Simulation summary

- InPd2Hf in No. 123: WC density of states within about 0.2 eV of the Fermi level 0.513 states/eV per atom, mean Fermi velocity 4.087 10⁵ m/s